DFT results

formula  space group  system  functional  result
bismuth vanadate (BiVO4)  #52  -  r2SCAN  clamped-ion permittivity ε_∞ computed with the r2SCAN functional 6.34
thallium fluoride (Tl3F5)  #62  gap: G0W0, wavelength: 589, thickness: 500  G0W0 from r2SCAN  theoretical G0W0 band gap to which the spectrum is shifted 4.69 eV
osmium digermanide (OsGe2)  #12  (110)-oriented surface  r2SCAN  γ_surf 1.41 J/m^2
Ba-Ag-Au compound BaAg2Au3  #63  -  r2SCAN  shear modulus 20 GPa; tensile modulus 55 GPa
manganese iron germanide (Mn3FeGe2)  #38  (010)-oriented surface  r2SCAN  work function 4.30 eV
calcium gallium telluride (CaGa2Te4)  #66  -  r2SCAN  E_f -0.81 eV atom⁻¹
yttrium bismuth telluride (Y3Bi2Te)  #71  -  r2SCAN+rVV10  theoretical band gap 0.00 eV
HgCdTe2  P-4m2  -  HSE06  theoretical band gap 0.72 eV